DFT results

GaMn3Zr2 (space group R-3m), at a pressure of 5 GPa by optPBE-vdW -> DOS within ~0.2 eV of E_F 1.084 states/eV per atom
In2Al2BaO7 (space group P6_3/m), at a pressure of 4.5 GPa by rev-vdW-DF2 (remark: doubtful) -> hole effective mass m_h* harmonically averaged over directions 1.823 m_e
CrIrTlO6 (space group P312) by DFT (r2SCAN) (remark: doubtful) -> unit-cell edge length a 5.108 Å, lattice constant c 4.736 Å, volumetric mass density 8.449 g cm⁻³, mean NN distance 1.968 Å
Sn3Cu7 (space group C2/m) by DFT (PBEsol) -> ⟨d⟩ from the Cu site to its 12 NNs 2.740 Å
Nb4Re (space group I4/m) by DFT (PBEsol) -> DOS within ~0.2 eV of E_F 0.792 states/eV per atom
B-type yttrium oxide, at a pressure of 10 GPa by GLLB-SC -> hole effective mass m_h* harmonically averaged over directions 1.845 m_e
Cu2CeLaSi2 (space group P-6m2) by MACE-MPA-0 (machine-learned potential) -> enthalpy of formation -0.59 eV per atom
MnCoSn (space group Cmcm) by BEEF-vdW -> net magnetization 1.35 μB per atom; vs lab value: MnCoSn (Ni2In type, P63/mmc): saturation moment per atom 0.7 μB
ScBaGeF (space group P4/nmm), in the unit cell of BaAlGeF by DFT (PBEsol) -> DOS within ~0.2 eV of E_F 0.489 states/eV per atom
Fe2Zn3Ge (space group P63/mmc) by DFT (PBEsol) -> DOS within ~0.4 eV of E_F 0.584 states/eV per atom, spin polarisation in the vicinity of the Fermi level -65.02 %, largest atomic spin magnetic moment 2.491 μ_B
C7H4BrNS (space group P2_1), at a pressure of 3 GPa by optB88-vdW -> electron band mass 1.72 m_e
Pd3Ni3Co2 (space group P2/m), uniaxial strain ∥ [010]: +2% by DFT (PBEsol) -> cell volume per atom 12.2 Å3/atom